Computed values

At the DFT-PBEsol level, Pb3ZrTi2O9 [P4mm] shows a formation energy from the elements of -2.46 eV per atom.
According to r2SCAN+D3(BJ), KSrIn3P4 [P-43m] has a formation energy from the elements of -0.20 eV per atom.
At the rSCAN level, In2GaSb3 [I-4m2] (remark: doubtful: it includes the strain energy of another functional's geometry) shows a formation energy from the elements of -0.22 eV per atom.
According to LAK, YIn5N6 [P2/m] (remark: doubtful: it includes the strain energy of another functional's geometry) has a formation energy from the elements of -0.27 eV per atom.
At the optB88-vdW level, Nb5N6 [P63/mcm] (remark: doubtful: it includes the strain energy of another functional's geometry) shows a formation energy from the elements of -1.32 eV per atom.
According to DFT-PBE, ordered TiSi0.5Ge0.5 [Pmmm] has a formation energy from the elements of -0.48 eV per atom.
At the DFT (LDA) level, GaB5N4P2 [P3m1] shows a formation energy from the elements of -0.26 eV per atom.
At the DFT-PBEsol level, BaCa2Bi2 [P-3m1] shows a formation energy from the elements of -0.94 eV per atom.
At the DFT-PBE level, YBiTeSe [R3m] shows a formation energy from the elements of -0.69 eV per atom.
According to PET-MAD-S 1.6 (machine-learned potential), ordered Ga0.8Al0.2N [R-3m] has a formation energy from the elements of -0.46 eV per atom.
At the PET-OMat-S+D3(BJ) (machine-learned potential) level, WMoSe2Te2 [P-6m2] shows a formation energy from the elements of -0.36 eV per atom.
According to DFT-PBEsol, BaFe2SnO6 [R32] has a formation energy from the elements of -1.62 eV per atom.